Calculated properties

Ba4Nb2O9 in P63/m, Mo on Nb's site, in the growth that favours it most
functional: r2SCAN with HSE06 band edges
remark: further charges may be stable
energy of formation for net charge +1 with the electron chemical potential at the VBM: -3.03 eV
energy of formation for net charge 0 with the electron chemical potential at the VBM: 0.49 eV
energy of formation for net charge -1 with the electron chemical potential at the VBM: 4.63 eV

BaHfSi3O9 in P-6c2, Hf-on-Si antisite, under the most favorable growth conditions for the defect
functional: r2SCAN with HSE06 band edges
energy of formation for net charge +1 with the electron chemical potential at the VBM: 0.96 eV
energy of formation for net charge 0 with the electron chemical potential at the VBM: 1.90 eV
energy of formation for net charge -1 with the electron chemical potential at the VBM: 8.11 eV
energy of formation for net charge -2 with the electron chemical potential at the VBM: 13.77 eV